DFT results

1. Ti (space group P63/mmc): RPBE on rescaled r²SCAN geometries (remark: not checked against measurements) bulk ballistic G/A along [1-210] (T = 300 K) 0.620 ×10¹⁵ S/m²
2. HfN (space group Fm-3m): PBEsol + non-self-consistent spin-orbit coupling on rescaled r²SCAN geometries (remark: not checked against measurements) bulk ballistic G/A along [001] (T = 300 K) 1.05 ×10¹⁵ S/m²
3. Mo3Al (space group Pm-3n): RPBE on rescaled r²SCAN geometries (remark: not checked against measurements) bulk ballistic G/A along [1-10] (T = 300 K) 0.489 ×10¹⁵ S/m²
4. Ni (space group Fm-3m): GGA-PBEsol (remark: not checked against measurements) bulk ballistic G/A along [001] (T = 300 K) 1.94 ×10¹⁵ S/m²